DFT-r2SCAN run on PtIrNi2 in R-3m finished: reflection dip wavelength λ_dip = 460 nm, reflectance at the dip = 65 %
r²SCAN+U run on RhMn2Sr3O9 in P-3m1 finished: reflection dip wavelength λ_dip = 420 nm, reflectance at the dip = 13 %
DFT-r2SCAN run on Sc4MgRh2 in R-3m finished: reflection dip wavelength λ_dip = 500 nm, reflectance at the dip = 36 %
DFT-r2SCAN run on Al4PtIrSr2 in Amm2 finished: reflection dip wavelength λ_dip = 400 nm, reflectance at the dip = 34 %